First-principles data

Compound; Space group; System; Theory; Remark; ¹⁷O isotropic hyperfine coupling constant [MHz]; ¹⁷O anisotropic hfi parameter (A∥ − a)/2 [MHz]; Oxygen-17 quadrupole coupling constant (QCC) [MHz]; Voronoi spin population of the atom [electrons]
hexagonal La₂O₃; P3̄m1; Cr substituting for La, charge 0, spin 3/2, about Cs symmetry, nucleus: O with 1 Cr at 1.94 Å and 3 La at 2.47 to 2.54 Å, 1.94 Å from the atom with the most spin; PBEsol on HSE06 geometries; -; -4.80; 2.31; 1.10; 0.046
orthorhombic HfO₂; Pca2₁; complex formed by Al substituting for Hf and Sc substituting for Hf, charge -1, spin 1/2, about C1 symmetry, nucleus: O with 1 Sc at 2.04 Å and 2 Hf at 2.09 to 2.15 Å, 2.81 Å from the atom with the most spin; DD-PBE0 on HSE06 geometries; "this charge is never the stable one; the electron may be partly the host's own"; -7.33; -6.19; 1.55; 0.035